First-principles data

Formula & Symmetry & Case & measured & Theory & Remark & Result \\
\hline
ZrMoO₄ & P2/c & - & - & r²SCAN+U+rVV10 & - & cell volume per atom 12.0 A^3/atom \\
Sc₃As₂S & Immm & - & - & PBEsol & - & incompressibility 97 GPa \\
Mg₂PdCd₂ (1 0 7) & I4/mmm & - & - & r²SCAN & - & surface formation energy 0.85 J/m² \\
rhombohedral lanthanum aluminum oxide & R3̄c & - & - & r²SCAN & - & shallow-donor binding energy in the hydrogenic effective-mass approximation 21.54 meV; donor Bohr radius 12.2 Å; static dielectric constant for point-charge screening 26.9 \\
Cu16Fe8RhSi7Se32 & C2 & - & - & r²SCAN & - & largest atomic magnetic moment 3.28 μ_B; magnetization 0.00 T; E(lowest non-FM order) − E(FM) -10 meV per magnetic atom \\
Mg₁₆Ga₈SbP₇N₃₂ & Cm & - & - & r²SCANh & - & cell volume per atom 11.1 A^3/atom \\
Lu2RhTl & P4/mmm & - & - & r²SCAN+rVV10 & - & mass density 12.60 g/cm3; energy above the lowest-energy combination of other phases 5 meV per atom; energy of cohesion 5.04 eV per atom; D(EF) 0.51 per eV per atom \\
Au₂TlSb₂ (2 0 1̄) & C2/m & - & - & r²SCAN+rVV10 & - & surface formation energy 0.43 J/m² \\
TlPrS₂ & R3̄m & - & - & HSE06 with spin-orbit coupling where it matters, at 300 K & without spin-orbit coupling & HSE06 hole DOS mass 0.34 mₑ \\
LiSr₂Nb₃O₁₀ (0 0 1) & I4̄m2 & - & - & r²SCAN & - & surface formation energy 0.38 J/m² \\
Pb₄Sn₁₁WTe₁₆ (1 1 1) & I4/mmm & - & - & r²SCAN+rVV10 & - & surface formation energy 0.38 J/m² \\
Yb3Al5O12 & Ia-3d & - & density = 6.62 g/cm³ (garnet) & HSE06+D3 & - & theoretical minimum direct band gap 5.18 eV; theoretical SOC-corrected band gap 4.89 eV; mass density 6.80 g/cm3; energy above the lowest-energy combination of other phases -8 meV per atom \\
Ca6Ag2Hg & Immm & - & - & r²SCAN & - & ΔEf -0.28 eV per atom \\
Sc4Hf3O12 & P-1 & Bi on Hf's site & - & r²SCAN, against HSE06's band edges & - & depth of the donor charge transition level from the CBM 3.95 eV; acceptor level position above Ev 2.07 eV; deepest defect level measured from the nearest band edge 2.07 eV \\
ZrNbO4F & Cc & - & - & derived from HSE06, and from the study of self-trapping (r²SCAN, with the carrier's self-interaction removed), with any spin-orbit correction & - & theoretical Eg (incl. any SOC shift) − small electron polaron level depth 3.53 eV \\
SrSnGeO5 & C2/c & - & - & r²SCAN & - & ΔEf -2.30 eV per atom \\
AgRhS₂ (112̄0) & R3m & - & - & r²SCAN & - & surface formation energy 0.85 J/m² \\
ilmenite-type sodium bismuthate(V) & - & V_O⁰ & - & r²SCAN & - & change in net magnetic moment per vacancy 0.00 μ_B \\
Zr₅N₂ (5 1 0) & C2/c & - & - & r²SCAN+rVV10 & - & surface formation energy 2.09 J/m² \\
GeVTe₆ & C2/m & - & - & r²SCAN+rVV10 & - & minimum swap energy ΔE_swap over pairs of unlike atoms 0.68 eV \\
Sc₂ZrN₃ & Immm & compare: elements & - & RPBE & - & bandgap computed using the RPBE functional 0.00 eV \\
Pb₂₇CrSn₈Te₃₆ & Amm2 & - & - & r²SCAN+rVV10 & - & mass density 7.71 g/cm3; energy above the lowest-energy combination of other phases 17 meV per atom; energy of cohesion 3.28 eV per atom \\
Pa15MoN16 & Im-3m & - & - & r²SCAN & - & cell volume per atom 14.8 A^3/atom \\
Al₇VW₁₂O₄₈ & P1 & - & - & r²SCAN & - & largest atomic magnetic moment 1.45 μ_B; magnetization 0.00 T; E(lowest non-FM order) − E(FM) -2 meV per magnetic atom \\
SeF₄ (selenium(IV) fluoride) & P2₁2₁2₁ & - & - & evGW0 from r²SCAN & - & Eg^dir (evGW₀) 8.83 eV \\
Zn₂SiO₄ (zinc orthosilicate) & Pbca & start: r²SCAN & Zn2SiO4 (willemite, R-3): band gap = 5.4 eV & GW (G0W0@r²SCAN) & - & theoretical band gap 5.65 eV \\
SbSiTe3 & P-31m & - & - & HSE06 & - & cell volume per atom 34.7 A^3/atom \\
Gd₂Si₂O₇ (gadolinium disilicate) & P2₁/c & - & - & r²SCAN & - & theoretical band gap 4.52 eV \\
PdInSb (2 0 1) & P4₂/mmc & - & - & r²SCAN & - & surface formation energy 0.60 J/m² \\
TcBe₁₆Sn₁₅As₃₂ & P4̄ & - & - & r²SCAN & - & ΔEf -0.22 eV per atom \\
Gd24YGa7O48 & Cm & - & - & r²SCAN & - & ΔEf -3.38 eV per atom \\
Sc₂Co₂Al & Immm & - & - & r²SCAN & - & largest atomic magnetic moment 0.83 μ_B; magnetization 0.00 T; abs(P(EF)) 0.00 %; E(lowest non-FM order) − E(FM) -7 meV per magnetic atom \\